First-principles data

Crystal, Space group, Case, observed, Functional, Remark, Result
boron nitride, No. 216, "under uniaxial tension along [111], all other stress components relaxed", -, DFT (r2SCAN), this method missed its lab check, ideal tensile strength (first maximum of the true stress) 55.7 GPa; ideal strength to Young's modulus ratio 0.056
the gas-phase dissociative ionization e⁻ + Y(OMe) → Y⁺ + OCH3 + 2 e⁻, -, -, -, ωB97M-V//ωB97X-D3(BJ), not checked against measurements; a ground state's spin is unsure; spin-contaminated, 0 K thermochemical threshold energy 11.23 eV
titanium diphosphide, No. 62, "crystal structure from r2SCAN, cell edges b, a, c in order of increasing length", -, PBEsol + Boltzmann transport with a constant mean free path, the same calculation in r2SCAN missed its lab check; so anisotropic that a polycrystal's value can lie far from the mean, "ordinary Hall effect (OHE) coefficient in a weak a-axis magnetic field at 295 K (negative for electrons) -1.33 ×10⁻¹⁰ m³/C; weak-field ordinary Hall coefficient at 295 K with the magnetic field along the b axis -21.3 ×10⁻¹⁰ m³/C; low-field ordinary Hall coeff. (295 K, B ∥ c, n-type negative) -11.0 ×10⁻¹⁰ m³/C; ordinary ⟨R_H⟩ (295 K, B → 0, orientation average) -11.2 ×10⁻¹⁰ m³/C"
O vacancy in an Mo(110)/amorphous SiO₂/Mo(110) stack with 1.8 more O per nm², -, "in the a-SiO₂ dielectric, 7.7 Å from the terminating plane of the electrode at interface 2, first shell of 2 Si, density per area 8.9×10¹³ cm⁻²", -, DFT (r2SCAN), one site in one model; includes a wider rearrangement of the stack; not checked against measurements, "defect formation energy for electrons exchanged with the electrode Fermi level, with respect to O₂ molecules 5.35 eV; scavenging energy for moving this site's O to an interstitial site inside the electrode (negative = favourable) 4.38 eV"
amorphous Si₃N₄ with 4.3 NH₂ and 4.3 NH per 100 Å² of surface, -, "reaction MoO2Br2 → MoO2Br2* (in which the surface's Si-N bond parts) at a full inhibitor layer of acetic acid (bound by AcOH + NH2* → C2H3O2* + NH3; 4.3 per nm²), less one molecule per cell,, supercell area 1.16 nm², p_gas = 10 Pa", -, transition-state theory on r2SCAN+rVV10, "not checked against measurements; its edge-sharing tetrahedra may be unusually reactive; one patch of a glass that a learned potential made; the product can fall back, so it assumes a further step that takes 1 s; the slab has a lower form; with estimated vibrations", "lg(r_net / s⁻¹) per site, competing pathways excluded, T = 250 °C -1.3; lg(r_net / s⁻¹) per site, competing pathways excluded, T = 400 °C -3.9; lg(r_net / s⁻¹) per site, competing pathways excluded, T = 550 °C -5.6"
bare C54-TiSi2(001), -, "reaction Mo(CO)6 → Mo(CO)5* + CO* (with further changes of bonds), 1.57 nm² cell", -, RPBE//r2SCAN+rVV10, r2SCAN+rVV10 missed its lab check on barriers; includes a rearrangement of the surface; other bonds change too; the adsorbed molecule has a nearly broken bond; the slab has a lower form, activation barrier from the adsorbed state 0.42 eV
wurtzite AlN with 8.33% B and 8.33% Y on the cation sublattice, -, "stress-free, Al₄₀B₄Y₄N₄₈ SQS supercell, one configuration", -, DFT (LDA), the same calculation in r2SCAN+rVV10 missed its lab check, kt² 9.2 %
clean Si(001)-2×1 with rebonded SB steps, -, "reaction GeH2(g) → GeH2* (addition to dangling bonds; the Ge atom bridges the two sites) at the two atoms of the upper terrace's last dimer (bare Si and bare Si), 4.73 nm² cell", -, rev-vdW-DF2//r2SCAN+rVV10, "not checked against measurements; the steps were kept buckled, though a level form with spins is lower in some methods", "energy of reaction from isolated reactants to product, at the best site identified -2.67 eV"
amorphous indium gallium zinc oxide with an atomic ratio of In:Ga:Zn = 3:1:2, -, "O atom (neighbours In at 2.10 Å (which has 5 O), In at 2.18 Å (6 O), In at 2.25 Å (5 O), In at 2.32 Å (5 O); 1.45 Å from the defect) at an O vacancy holding one H (charge -1; as H on metal; the missing O was bonded to 3 In and 1 Zn; nearest metals Zn at 1.7 Å, In at 2.1 Å, In at 2.4 Å, In at 2.5 Å and In at 3.5 Å)", -, LAK on r2SCAN geometries, "such values missed their lab check; a learned potential made the glass; it may ionize in a larger cell; metals trap two of the electrons, and in HSE06 such forms are almost never as stable as charge +1; the sign means little, as η is near 1", ¹⁷O NMR quadrupolar coupling parameter C_Q -2.83 MHz; electric field gradient asymmetry parameter 0.91
Ti(CH₃)* → Ti(CH₂)* + H* on Si-terminated TiSi(210) (b < c < a), -, -, -, RPBE//rev-vdW-DF2, this method puts whole depositions too far uphill, ΔE_r (each adsorbed species calculated separately) 0.64 eV
gallium nitride, -, "Zn_{Ga}, global-minimum configuration found for each charge state", "GaN (P63mc): defect level above the valence band = 1.02 eV (for Zn, acceptor, one of five Zn levels)", hybrid DFT (HSE06), not checked against measurements, "(-/0) defect level above the top of the valence band 0.38 eV; d(E_T − E_V)/dp, 0/-1 level -1 meV/GPa; pressure coefficient of the energy separation from the (0/-1) level up to the CBM 40 meV/GPa"
L12 LaTl₃, -, at the r2SCAN equilibrium geometry, -, DFT-PBEsol, -, average Fermi velocity 7.99 ×10⁵ m/s
OH-terminated α-Al₂O₃(0001) with a bridging-OH coverage of 15.3 per nm², -, "reaction O-HfCl3* + H2O → O-HfCl2(OH)* + HCl (co-reactant's ligand exchange; following O-H* + HfCl4 → O-HfCl3* + HCl; the grafted Hf is bonded to one O and two OH of the surface), 1.37 nm² slab cell", -, rev-vdW-DF2//r2SCAN+rVV10, not checked against measurements, "adsorption energy before reaction (negative if bound) -0.73 eV; energy of the separated products relative to the separated reactants 0.35 eV; product-complex energy relative to the separated reactants (products adsorbed, not yet desorbed) -0.17 eV; energy of desorption of the gaseous product 0.53 eV"
iridium, No. 225, "interstitial N paired with Ti substituting for Ir, 108-site supercell, pair distance 1.87 Å, no shared host neighbors, N coordinated to 3 Ir", -, PBEsol on rescaled r2SCAN geometries, not checked against measurements, binding energy (positive for attraction) 0.340 eV
copper dialuminide, No. 140, "self-supporting film (orientation (101), thickness 3 nm), 48 atomic planes, both surfaces ending in Al 0.34 Å above the adjacent Cu plane as cut", -, PBEsol on rescaled r2SCAN geometries, -, "electronic density of states at the Fermi energy, N(E_F) 0.332 states/(eV atom)"
the reaction CHCHCHCHCH* + O* → CHCHCCHCH* + OH* on Mo(110), -, -, -, r2SCAN+rVV10//rev-vdW-DF2, the same calculation in rev-vdW-DF2 missed its lab check, reaction barrier referenced to the separately adsorbed reactants 1.42 eV
reaction Ru(dmbd)(CO)3* → Ru(dmbd)(CO)2* + CO* on Ru(0001) precovered with 0.6 dmbd per nm², -, "1.59 nm² cell, dmbd: 2,3-dimethylbutadiene", -, harmonic transition-state theory on RPBE//rev-vdW-DF2, "a ligand is bound by another atom than usual; may be too fast, as any rise to the separated fragments isn't counted", "log10(k_1/s⁻¹), forward step, T = 200 °C 12.0; log10(k_1/s⁻¹), forward step, T = 300 °C 12.1; log10(k_1/s⁻¹), forward step, T = 400 °C 12.1"
Cl on O's site in a stack of amorphous HfO2 and amorphous SiO2 between TiN(001) electrodes with 1.7 more O per nm², -, "2.4 Å from the electrode's outer plane at interface 1 (with the amorphous HfO2), at a site bonded to 2 Hf + 1 Ti, 8.6×10¹³ per cm²", -, hybrid DFT (HSE06), one site in one model; includes a wider rearrangement of the stack; not checked against measurements, "defect formation energy at the electrode Fermi level, referenced to Cl₂ and O₂ molecules 4.63 eV"
Ga dangling bond back-bonded to three N atoms near the Al₂O₃/Al₀.₂₅Ga₀.₇₅N(0001) interface, -, "0.9 Å into the Al0.25Ga0.75N from interface 1, the Ga face, (0001), of Al0.25Ga0.75N against Al2O3, total charge 0, reaction: Ga• + HCl → Ga-Cl + H", -, RPBE, "one path at one site in one model; the released atom ends up bonded, not free; not checked against measurements", "formation energy of the initial state from the neutral dangling bond and gas-phase HCl 3.07 eV; transition-state energy, E_TS, with the bare neutral dangling bond and HCl in the gas phase as the energy zero 3.13 eV; energy of the reaction-path end point relative to the neutral dangling bond and HCl at infinite separation 2.74 eV; reaction energy at infinite separation of reactants and products 2.47 eV"
"freestanding (101)-oriented Hf₀.₅Zr₀.₅O₂ thin film 3 cation layers thick, cut from the ferroelectric orthorhombic Pca2_1 phase", -, "clean slab, c as the polar axis, Hf layers alternating with Zr layers, sides named by the initial, as-cut polarization", -, r2SCAN+rVV10, "not checked against measurements; the film left that phase as it relaxed, and what it became depends on the search", average bond length d_avg of O coordinated to 2 metal atoms at the surface with negative polarization charge 1.99 Å; mean Bader charge on O atoms coordinated to 2 cations on the negatively poled surface -1.24 e; average bond length d_avg of O coordinated to 3 metal atoms at the surface with negative polarization charge 2.14 Å; mean Bader charge on O atoms coordinated to 3 cations on the negatively poled surface -1.32 e
substitutional F at the O site in a-InGaZnO with In:Ga:Zn = 1:2:1, -, "site: O, original neighbors: Ga 1.95 Å, Ga 1.98 Å, Zn 2.03 Å, In 2.16 Å", -, DFT (r2SCAN), a learned potential made the glass; not checked against measurements; one site in one model; includes a lasting rearrangement of the glass, "reaction energy for filling the oxygen vacancy with ½F₂ (charge state 0 → +1, Fermi level at the CBM, negative if favorable) -4.79 eV; reaction energy for filling the oxygen vacancy with ½F₂ (charge state +2 → +1, Fermi level at the CBM, negative if favorable) -4.75 eV"
amorphous indium gallium zinc oxide with an atomic ratio of In:Ga:Zn = 2:3:1, -, "Ga atom (with a share of the trapped electrons; neighbours O at 1.93, 1.95 and 1.99 Å; nearest metal Zn at 2.51 Å; 1.77 Å from the defect) at an O vacancy holding one H (charge -1; as H on metal; the missing O was bonded to 1 In, 2 Ga and 1 Zn; nearest metals Zn at 1.5 Å, Ga at 1.8 Å, Ga at 2.1 Å, Zn at 2.6 Å and In at 3.6 Å)", -, DFT (r2SCAN), "a learned potential made the glass; metals trap two of the electrons, and in HSE06 such forms are almost never as stable as charge +1", change in s-orbital occupation in the atomic sphere relative to the same atom in the defect-free structure 0.21
"dried amorphous SiO2, with strained, exposed Si and 1.4 free OH per nm²", -, "O atom (bonded to H and S; donating an H bond to O) of intact adsorbed MeSO3H, coverage 0.69 per nm²", -, PBEsol ΔSCF on r2SCAN+rVV10 geometries, "not checked against measurements; one small patch, and a learned potential made the glass; the surface is metastable, as it has a lower form; at best metastable, as a reacted form is lower", core-level O 1s binding-energy shift (relative to O bonded to H and S in gaseous MeSO3H) 0.02 eV
neutral Na atom interacting with a neutral As atom in vacuum, -, "lowest-lying state found, taken as positive with the positive pole at As", -, scalar-relativistic r2SCAN, -, dipole moment at R = 0.2 Å -0.16 D; dipole moment at R = 0.25 Å -5.09 D; dipole moment at R = 0.3 Å -3.95 D; dipole moment at R = 0.35 Å -2.00 D; dipole moment at R = 0.4 Å -0.09 D; dipole moment at R = 0.45 Å 0.78 D